YMoO4 (C2/c) was studied in r2SCAN+U, where its elastic constant (C11) equals 271 GPa, its elastic constant (C12) equals 89.3 GPa, its elastic constant (C13) equals 135 GPa, its elastic constant (C22) equals 239 GPa, its elastic constant (C23) equals 111 GPa and its elastic constant (C33) equals 304 GPa.
Within r2SCAN, Rb5Cd2Tl11 (Amm2) is found to have an elastic constant (C44) of 8.4 GPa, an elastic constant (C55) of 5.3 GPa and an elastic constant (C66) of 5.6 GPa.
monoclinic La3AgAl (C2/m) was studied in r2SCAN, where its elastic constant (C44) equals 19.5 GPa, its elastic constant (C55) equals 16.0 GPa, its elastic constant (C66) equals 21.5 GPa, its elastic constant (C15) equals -6.5 GPa, its elastic constant (C25) equals 2.4 GPa and its elastic constant (C35) equals -3.1 GPa.
orthorhombic GdMnGe2O7 (Cmme) was studied in r2SCAN+U, where its elastic constant (C44) equals 98.9 GPa, its elastic constant (C55) equals 73.3 GPa and its elastic constant (C66) equals 64.4 GPa.
Ca2YMgS4 (P2/m) was studied in r2SCAN, where its elastic constant (C44) equals 58.8 GPa, its elastic constant (C55) equals 55.9 GPa, its elastic constant (C66) equals 47.5 GPa, its elastic constant (C15) equals -11.2 GPa, its elastic constant (C25) equals 12.2 GPa and its elastic constant (C35) equals 1.1 GPa.
Within r2SCAN+rVV10, trigonal AgScP2S6 (P-31c) is found to have an elastic constant (C11) of 92.2 GPa, an elastic constant (C12) of 38.6 GPa, an elastic constant (C13) of 9.5 GPa, an elastic constant (C33) of 31.1 GPa, an elastic constant (C44) of 9.9 GPa and an elastic constant (C15) of -2.9 GPa.
Within r2SCAN+rVV10, triclinic C16H10BrNO2 (P-1) is found to have an elastic constant (C45) of -0.1 GPa, an elastic constant (C46) of -0.4 GPa and an elastic constant (C56) of -1.9 GPa.
Within r2SCAN, FeGaGe (Fddd) is found to have an elastic constant (C11) of 150 GPa, an elastic constant (C12) of 64.4 GPa, an elastic constant (C13) of 39.3 GPa, an elastic constant (C22) of 161 GPa, an elastic constant (C23) of 36.0 GPa and an elastic constant (C33) of 166 GPa.
Within r2SCAN, hexagonal CaAl5 (P6/mmm) is found to have an elastic constant (C11) of 101 GPa, an elastic constant (C12) of 42.8 GPa, an elastic constant (C13) of 43.8 GPa, an elastic constant (C33) of 148 GPa and an elastic constant (C44) of 31.0 GPa.
monoclinic Pt3Cu2Zn4 (C2/m) was studied in r2SCAN, where its elastic constant (C11) equals 231 GPa, its elastic constant (C12) equals 160 GPa, its elastic constant (C13) equals 128 GPa, its elastic constant (C22) equals 216 GPa, its elastic constant (C23) equals 146 GPa and its elastic constant (C33) equals 228 GPa.
monoclinic Na3Fe2(PO4)3 (C2/c) was studied in r2SCAN+U, where its elastic constant (C44) equals 59.2 GPa, its elastic constant (C55) equals 46.3 GPa, its elastic constant (C66) equals 61.9 GPa, its elastic constant (C15) equals -2.0 GPa, its elastic constant (C25) equals -2.6 GPa and its elastic constant (C35) equals -1.5 GPa.
monoclinic In2AlCrSe6 (C2/c) was studied in r2SCAN, where its elastic constant (C11) equals 85.7 GPa, its elastic constant (C12) equals 35.1 GPa, its elastic constant (C13) equals 36.0 GPa, its elastic constant (C22) equals 114 GPa, its elastic constant (C23) equals 45.4 GPa and its elastic constant (C33) equals 107 GPa.
Within r2SCAN+U, tetragonal yttrium chromate(V) (YCrO4) (I4122) is found to have an elastic constant (C11) of 229 GPa, an elastic constant (C12) of 63.1 GPa, an elastic constant (C13) of 90.3 GPa, an elastic constant (C33) of 319 GPa, an elastic constant (C44) of 51.1 GPa and an elastic constant (C66) of 16.6 GPa.
Mg8IrCu2 (C2/m) was studied in r2SCAN, where its elastic constant (C46) equals 2.1 GPa.
Within r2SCAN, tetragonal ScTaRu2 (P4/mmm) is found to have an elastic constant (C11) of 411 GPa, an elastic constant (C12) of 116 GPa, an elastic constant (C13) of 105 GPa, an elastic constant (C33) of 356 GPa, an elastic constant (C44) of 89.7 GPa and an elastic constant (C66) of 90.7 GPa.
monoclinic Ta2Nb3C4 (C2/m) was studied in r2SCAN, where its elastic constant (C11) equals 447 GPa, its elastic constant (C12) equals 159 GPa, its elastic constant (C13) equals 158 GPa, its elastic constant (C22) equals 505 GPa, its elastic constant (C23) equals 125 GPa and its elastic constant (C33) equals 542 GPa.